Simulation summary

A neutral Si vacancy in Co5Si3 in P63/mcm (32-atom cell) was studied in PBEsol, where its mean outward NN displacement Δr around the defect equals -0.022 angstrom and its largest displacement of a host atom equals 0.146 angstrom.
Li₂SiS₃ in #9 was studied in HSE06, where its average distance d_avg from Si to the 4 nearest atoms equals 2.137 angstrom.
Within PBEsol+DMFT, HfNbMn2 in P4/mmm is found to have a largest paramagnetic-state d-shell local moment at long times of 0.271 μ_B, a max. instantaneous d moment of 1.869 μ_B and a quasiparticle mass renormalization of 1.363.
A V_O× center (5-fold site) in Cr₂Sr₃O₈ in #166 (simulation box of 26 atoms) was studied in HSE06, where its total magnetization of the cell equals 6 μ_B and its maximum spin magnetic moment on a single atom equals 1.624 μ_B.
Within r²SCAN, AlRh₉V₂ in #123 is found to have a lattice parameter along the a axis of 3.782 angstrom and a lattice constant c of 11.35 angstrom.
Within r²SCAN, the (0 1 0) surface plane of V₂Co₂O₇ in #12 (film thickness 12.7 Å) is found to have a calculated E_gap of 0.9 eV.
The (11-20) surface plane of V₂CSn MAX phase in #194 (film thickness 4.6 Å) was studied in PET-MAD-S 1.6 (machine-learned potential), where its E_surf equals 2.2 J m-2.
A V_Ca× center (14-fold site) in Zn₂Ca₅Sb in #69 (32-atom supercell, elemental reference states) was studied in PET-OMat-S (machine-learned potential), where its ΔE_f equals 0.8 eV.
A (001)-oriented film of Sc₃GeS₂ (around 11 Å thick, {110} surface in the parent cubic setting, substitutional Ga on the outermost Sc sites) was studied in HSE12s, where its calculated E_gap equals 0.0 eV.
A neutral Nb vacancy in Ti2NbRh3 in P4/mmm (24-atom cell) was studied in r²SCAN, where its mean outward NN displacement Δr around the defect equals -0.078 angstrom and its largest displacement of a host atom equals 0.341 angstrom.
Within r²SCAN, a Cr_Fe center in SnFe₂Ba₃O₉ in #123 (site fraction 1/4) (remark: doubtful: the run may have ended in a false, metastable or unconverged electronic or spin state) is found to have a lattice parameter along the a axis of 4.031 angstrom, a lattice constant c of 11.96 angstrom, an average nearest-neighbor distance at the 6-coordinate dopant site of 1.934 angstrom and a ΔV_atom/V_atom of 0.489 %.
Within r²SCAN, the (1 1 0) surface plane of Cs₂Te₃ in #36 (film thickness 13.7 Å) is found to have a calculated E_gap of 1.0 eV.
Within mTASK, Na₂KCs₃P₃H₃ in #146 is found to have a direction-averaged hole mass m_h (harmonic mean) of 2.308 m0.
The (1 0 0) surface plane of CoIr₂Mn in #119 (film thickness 5.5 Å) was studied in PBEsol (remark: doubtful), where its E_surf equals 3.2 J m-2.
Within HSEsol, PtZrGe in #186 is found to have an electronic density of states near the Fermi level (within about 0.4 eV) of 0.198 states/eV per atom.
A Mn_Cu center in stannite-type SnHgCu₂Se₄ (site fraction 1/8) was studied in HSE06 (remark: doubtful: it includes the strain energy of another functional's geometry), where its ΔE_sub equals -0.5 eV.
The (1 1 1) surface plane of Co₃Si in #221 (film thickness 11.9 Å) was studied in r²SCAN, where its E_surf equals 1.9 J m-2.
Within HSE06, the (11-20) surface plane of HgCdMg₂Se₄ in #156 (film thickness 8.6 Å) is found to have a calculated E_gap of 2.4 eV.
Within HSE12s, Hg₂Cd₂MgTe₅ in #44 is found to have a calculated E_gap of 1.1 eV.
A V_Sr× center in InAuLaSr in #216 (32-atom supercell, elemental reference states) was studied in PET-OMAD-S (machine-learned potential), where its ΔE_f equals 1.9 eV.
Sc4Rh8Zn2InGe in C2/m was studied in PBEsol, where its electronic density of states near the Fermi level (within about 0.4 eV) equals 0.267 states/eV per atom, its Voigt–Reuss–Hill shear modulus equals 78.33 GPa, its VRH-averaged elastic modulus E equals 204.8 GPa, its maximum zone-centre vibrational frequency of the computational cell equals 275.5 cm^-1, its mixing enthalpy with respect to R-3m Sc₂Rh₄ZnIn and R-3m Sc₂Rh₄ZnGe equals -3.139 meV per atom and its ν (Hill average) equals 0.307.
Within vdW-DF-cx, an Ag_Au center in AuMn₂CrN in #3 (site fraction 1/6) is found to have an electronic density of states near the Fermi level (within about 0.4 eV) of 0.833 states/eV per atom, a total magnetization of the cell of 0.045 μ_B and a maximum spin magnetic moment on a single atom of 2.905 μ_B.
AlCu₃ in #156 was studied in r²SCAN, where its calculated E_gap equals 0.0 eV.
The (1 1 0) surface plane of fcc Co (film thickness 6.1 Å) was studied in MACE-MPA-0 (machine-learned potential), where its E_surf equals 2.6 J m-2. In experiments on Co (Fm-3m), the mean surface energy is 2.282 J/m² (high temperature, near melting point).
Within r²SCAN, a Bi_Sn center (site 5 of 5) in SiSn in #8 (site fraction 1/15) (remark: doubtful) is found to have a ΔE_sub of 1.1 eV.
The (10-10) surface plane of SnGe in #186 (slab thickness 3.7 Å, H-passivated) was studied in r²SCAN, where its electron affinity equals 3.4 eV.
An Ag_Sn center in a sheet of SnSe (site fraction 1/18) was studied in PBEsol, where its E_vac − E_F equals 4.4 eV.
Within HSE06, a Hᵢ× center in Al₂Y₆N in #225 (36-atom supercell, elemental reference states) (remark: doubtful: it includes the strain energy of another functional's geometry) is found to have a ΔE_f of -0.8 eV.
A neutral S vacancy (4-fold site) in KAuS3 in C2/c (30-atom cell, from the pure elements) was studied in r2SCAN+D3(BJ)-ATM (remark: doubtful: it includes the strain energy of another functional's geometry), where its ΔE_f equals 0.6 eV.
Within vdW-DF2, a V_N× center (site 2 of 4) in W₂N₃ in #8 (simulation box of 30 atoms) is found to have an electronic density of states near the Fermi level (within about 0.4 eV) of 0.206 states/eV per atom.
The (1 0 0) surface plane of TaTi in #65 (film thickness 6.9 Å) was studied in PBEsol, where its E_surf equals 2.3 J m-2.
The (1 0 0) surface plane of CuYOSe in #129 (film thickness 5.8 Å) was studied in WC (remark: doubtful: it includes the strain energy of another functional's geometry), where its E_surf equals 1.2 J m-2.